Within DFT-HSE06, the (010) surface of orthorhombic AsRhS (space group Pca21) (17.3 Å film) is found to have a calculated smallest direct gap of 0.834 eV.